HfSe2 on MoTeSe | HSE06 with r2SCAN's spin-orbit shift | calculated E_g(MoTeSe): 1.59 eV | calculated E_g(HfSe2): 1.13 eV
PrNi2Ge2 (I4/mmm) | DFT-r2SCAN (remark: 4f moments left out) | magnetic moment: 0.00 μ_B/atom
LaRuSi (P4/nmm, tetragonal) | DFT-r2SCAN | magnetic moment: 0.00 μ_B/atom
TaC(100) [Fm-3m]/SrO2(001) [I4/mmm] | r2SCAN+rVV10 (remark: this method failed a lab check: work of separation) | interfacial work of separation: 1.40 J/m^2